* Ru2NiSi6 (space group Immm), lattice fixed to that of Co2NiSi6: PBEsol density of states within about 0.2 eV of the Fermi level 0.296 states/eV per atom